Crystal  Space group  Case  Functional  Remark  Result
Ag2CuAl2  -  (001) surface slab, ~9 Å thick ({110} of the parent tetragonal lattice), outermost Ag replaced by Ni  DFT (PBEsol)  -  density of states within about 0.2 eV of the Fermi level 0.360 states/eV per atom
(100) MoGe2 surface  Pnma, no. 62  t_film = 6.3 Å  DFT (PBEsol)  -  density of states within about 0.2 eV of the Fermi level 0.630 states/eV per atom
TiTaGeSi3  C2, no. 5  -  DFT (PBE)  -  density of states within about 0.2 eV of the Fermi level 0.271 states/eV per atom
TiWGe2Si2  C2  (100) surface, 8.3 Å film  r2SCAN meta-GGA  -  density of states within about 0.2 eV of the Fermi level 0.502 states/eV per atom
beta-SrSi2  I41/amd  (110) surface, 7.8 Å film  PBEsol+D3(BJ)  -  density of states within about 0.2 eV of the Fermi level 0.490 states/eV per atom
SrHfRu4Si4  C2/m  (010) surface, 4.1 Å film  DFT (PBEsol)  -  density of states within about 0.2 eV of the Fermi level 0.839 states/eV per atom
FeCoTe2  P-4m2, no. 115  2D form, 2L  rev-vdW-DF2  doubtful  density of states within about 0.2 eV of the Fermi level 0.669 states/eV per atom
(001) CuS surface  Cmcm, no. 63  t_film = 21.1 Å  DFT-LDA  -  density of states within about 0.2 eV of the Fermi level 0.223 states/eV per atom
Pt2GeSi  -  (010) surface slab, thickness ≈ 12 Å, indices referred to the ordered cell, Sn substituted for the outermost Ge  DFT (PBEsol)  -  density of states within about 0.2 eV of the Fermi level 0.434 states/eV per atom
GaTaTe4  P2/m, no. 10  2D form, 3L  DFT-LDA  -  density of states within about 0.2 eV of the Fermi level 0.484 states/eV per atom
(110) Fe3NiB2 surface  Fmm2, no. 42  t_film = 5.4 Å  DFT (PBEsol)  -  density of states within about 0.2 eV of the Fermi level 0.720 states/eV per atom; spin polarisation near the Fermi level -46.58 %; largest spin moment on one atom 2.553 μB
(11-20) CoCuSn2 surface  P-3m1, no. 164  t_film = 4.0 Å  DFT-LDA  doubtful  density of states within about 0.2 eV of the Fermi level 1.001 states/eV per atom
CoNiGe2  Pmc21  (010) surface, 11.7 Å film  DFT-LDA  -  density of states within about 0.2 eV of the Fermi level 0.387 states/eV per atom
SbGaSe2Te  C2/m  -  DFT-LDA  -  density of states within about 0.2 eV of the Fermi level 0.318 states/eV per atom
Mo  -  (110) surface slab, ca. 9 Å thick, outermost molybdenum exchanged for iron  DFT (PBEsol)  -  density of states within about 0.2 eV of the Fermi level 1.060 states/eV per atom; spin polarisation near the Fermi level -20.55 %; largest spin moment on one atom 2.584 μB
(11-20) VSnH surface  P-6m2, no. 187  t_film = 8.1 Å  DFT (PBEsol)  -  density of states within about 0.2 eV of the Fermi level 0.767 states/eV per atom
(010) HfTaNbC3 surface  Imm2, no. 44  t_film = 6.7 Å  DFT (PBEsol)  -  density of states within about 0.2 eV of the Fermi level 0.224 states/eV per atom
(001) FeNi2 surface  P2/m, no. 10  t_film = 6.0 Å  r2SCAN meta-GGA  -  density of states within about 0.2 eV of the Fermi level 0.878 states/eV per atom; spin polarisation near the Fermi level -67.26 %; largest spin moment on one atom 3.104 μB
hcp Pd  P63/mmc  (10-10) surface, 4.8 Å film  revPBE  -  density of states within about 0.2 eV of the Fermi level 1.904 states/eV per atom
CsCl-type MgSc  -  -  DFT-LDA  -  density of states within about 0.2 eV of the Fermi level 1.306 states/eV per atom; mean Fermi velocity 2.907 10⁵ m/s
(001) fcc Ru surface  -  t_film = 21.0 Å  DFT (PBEsol)  -  density of states within about 0.2 eV of the Fermi level 1.272 states/eV per atom
TaNb  Cmmm  (010) surface, 13.9 Å film  DFT (PBEsol)  -  density of states within about 0.2 eV of the Fermi level 1.349 states/eV per atom
RuNi  -  (110) surface slab, t_film ≈ 9 Å, surface ∥ parent {100}_cubic, outermost Ru → Fe  revPBE  -  density of states within about 0.2 eV of the Fermi level 1.286 states/eV per atom; spin polarisation near the Fermi level -31.24 %; largest spin moment on one atom 3.067 μB
VSn2S6  C2/m, no. 12  2D form, 1L  PBE+D3(BJ)  -  density of states within about 0.2 eV of the Fermi level 0.360 states/eV per atom; spin polarisation near the Fermi level 96.57 %; largest spin moment on one atom 1.004 μB
TiNbCN  R3m  (11-20) surface, 6.1 Å film  DFT (PBEsol)  -  density of states within about 0.2 eV of the Fermi level 0.428 states/eV per atom
AgCuIn4  I422  (100) surface, 13.5 Å film  DFT (PBEsol)  -  density of states within about 0.2 eV of the Fermi level 0.415 states/eV per atom
CsCl-type MgRh  Pm-3m  -  rVV10  doubtful  density of states within about 0.2 eV of the Fermi level 0.618 states/eV per atom
(110) TaNb3 surface  Fm-3m, no. 225  t_film = 11.7 Å  WC  -  density of states within about 0.2 eV of the Fermi level 1.444 states/eV per atom
(110) Mo5As4 surface  I4/m, no. 87  t_film = 13.7 Å  DFT (PBE)  -  density of states within about 0.2 eV of the Fermi level 0.610 states/eV per atom
WMoC2  P-3m1, no. 164  -  DFT (PBE)  -  density of states within about 0.2 eV of the Fermi level 0.345 states/eV per atom; mean Fermi velocity 3.771 10⁵ m/s
ZrV2N3  P-3m1  (10-10) surface, 7.8 Å film  DFT (PBEsol)  -  density of states within about 0.2 eV of the Fermi level 0.559 states/eV per atom
(101) RhPb2 surface  I4/mcm, no. 140  t_film = 6.6 Å  RPBE  -  density of states within about 0.2 eV of the Fermi level 0.556 states/eV per atom